Simulation summary

| Compound | Case | Method | Remark | Result |
|---|---|---|---|---|
| Al-terminated CsCl-type NiAl(100) with an ordered adlayer of one H atom per primitive surface cell | primitive surface cell | r2SCAN + Boltzmann transport | this method missed its lab check on pure metals; the layer's order was imposed; the layer has no moiré or disorder to scatter from | non-specularity 1 − p of electron scattering (0 if specular) 0.008; resistivity size-effect coefficient per surface, Δρ × t, thick-film limit 0.09 μΩ cm nm |
| dimerized Ge(100) slab (2×1 reconstruction, one terminal H per dimer atom) | band of the bend of GeH bonded to three Ge (16 modes per cell), 1.3 nm² surface cell | r2SCAN+rVV10 | - | harmonic freq. (intensity-weighted avg.) 554 1/cm; harmonic wavenumber after deuteration (H → D) 395 1/cm |
| Ag at the Σ27 (115)[1-10] symmetric tilt grain boundary in fcc Cu | substituting for Cu, 1.0 solute atoms per nm² | LAK + Landauer transport | the same calculation in r2SCAN missed its lab check on pure metals' clean boundaries; may depend on the cell's size; may not be converged; the boundary changed form in its last relaxation | ΔRA relative to the clean boundary 0.007 fΩ m²; Sharvin-corrected specific resistance 0.131 fΩ m²; average probability of electron reflection 12.9 %; ballistic Landauer conductance per unit area 0.9820 ×10¹⁵ S/m² |
| 4H-SiC | W interstitial defect (W<sub>i</sub>), ground-state configuration in each charge state | r2SCAN meta-GGA | not checked against measurements | min eig(P<sub>ij</sub>), elastic dipole tensor, q = +2, E<sub>F</sub> − E<sub>VBM</sub> = 0 (positive for expansion) 18.5 eV; middle principal elastic dipole moment at charge +2, Fermi level at VBM (sign convention: positive expands the crystal) 25.4 eV; largest eigenvalue of the defect force-dipole tensor at charge +2, with the Fermi level at the valence band edge (positive when the defect expands the lattice) 25.4 eV |